Simulation summary

magnesium hexafluorostannate (MgSnF$_6$) (Fm$\bar{3}$m, #225) by r2SCAN -> static dielectric constant 5
Mg2Ge2PAs3 (C2) by PBEsol (remark: doubtful) -> static dielectric constant 14
K2HfCl4Br2 (I4/m), on the lattice of Rb2HfCl4Br2 by r2SCAN+D3(BJ)-ATM -> static dielectric constant 7
Cd$_3$SnS$_4$ (cadmium tin sulfide) (I$\bar{4}$2m, #121), at the lattice parameters of Cd$_3$SnSe$_4$ by r2SCAN -> static dielectric constant 14
Ba$_4$Sr$_2$ZrO$_8$ (barium strontium zirconium oxide) (I4/mmm, #139) by r2SCAN+D3(BJ) -> static dielectric constant 30
ordered Cd$_{0.8}$Zn$_{0.2}$Te (I$\bar{4}$m2, #119) by PBEsol (remark: doubtful) -> static dielectric constant 12
RbLi2BiBr6 (R-3) by r2SCAN -> static dielectric constant 9
Cs$_3$AgO (cesium silver oxide) (P6$_3$/mmc, #194) by r2SCAN -> static dielectric constant 10